First-principles data

| crystal | space group | system | theory | remark | hafnium-177 hyperfine interaction tensor eigenvalue closest to zero [MHz] | intermediate-magnitude principal value of the ¹⁷⁷Hf hyperfine tensor [MHz] | principal component of A(¹⁷⁷Hf) with the largest absolute value [MHz] |
|---|---|---|---|---|---|---|---|
| HfO2 | Pca21, orthorhombic | Al_Hf–Sc_Hf center, charge -1, spin 1/2, about C1 symmetry, nucleus: Hf with 7 O at 2.06 to 2.33 Å, 3.61 Å from the atom with the most spin | hybrid DFT (HSE06) | this charge is never the stable one; the electron may be partly the host's own; the isotropic part lacks core polarization | -2.85 | -3.64 | -3.72 |